{"compound": "AgCu₄Sn", "space_group": "F4̄3m, #216", "method": "DFT (LDA)", "volume per atom [A^3/atom]": 13}
{"compound": "HfAlNbN₃", "space_group": "P3m1, #156", "method": "DFT (r2SCAN)", "volume per atom [A^3/atom]": 10}
{"compound": "3R-niobium disulfide", "system": "under 1 GPa pressure", "method": "DFT (LDA)", "volume per atom [A^3/atom]": 18}
{"compound": "PbSiC2", "space_group": "Pmm2", "method": "rev-vdW-DF2", "volume per atom [A^3/atom]": 16}
{"compound": "Ta3B2", "space_group": "P4/mbm", "method": "hybrid DFT (HSE06)", "volume per atom [A^3/atom]": 13}
{"compound": "YCo₂Sb₂", "space_group": "I4/mmm, #139", "method": "DFT (LDA)", "volume per atom [A^3/atom]": 18}
{"compound": "ordered Ba₀.₅Sr₀.₅Bi₂O₆", "space_group": "C2/m, #12", "system": "under biaxial strain of +1.6% in the (001) plane", "method": "DFT-PBEsol", "volume per atom [A^3/atom]": 17}
{"compound": "CrAl₃", "space_group": "I4/mmm, #139", "system": "uniaxially strained by -2% along [001]", "method": "DFT (r2SCAN)", "remark": "not the ground state; doubtful", "volume per atom [A^3/atom]": 15}